derived from AMSET without the carriers' screening of phonons (r²SCAN's bands fitted to HSE06's, with spin-orbit coupling), and from the phonons' Boltzmann equation (r²SCAN) run on HgBeS2 in I-42d finished: peak figure of merit with electrons at 900 K for the lattice scaled from 300 K = 0.343